| formula | system | theory | remark | per-cell infrared absorption intensity for light polarized normal to the surface [km/mol] |
|---|---|---|---|---|
| pristine Si(100) in the p(2×2) asymmetric-dimer structure | band of the Si-Cl stretch of Cl bonded to Si (mixed with the motion of the slab's own bonds; one mode per cell) at the reacting site after the step SiMe3Cl → SiMe3* + Cl*, A_cell = 1.2 nm² | rev-vdW-DF2 | not checked against measurements; the product may have lower forms | 12 |
| alpha-cristobalite SiO2 (101) surface carrying 4.9 × 10¹⁴ single silanols/cm² | band of the bend of OH bonded to Si (mixed with the motion of the slab's own bonds; Si-O stretch of OH bonded to Si; the higher in wavenumber of 2 such; 5 modes per cell) at the reacting site before the step O-H* + Si(nPr)(OMe)3 → O-Si(nPr)(OMe)2* + MeOH, A_cell = 1.6 nm² | DFT-PBEsol | not checked against measurements | 97 |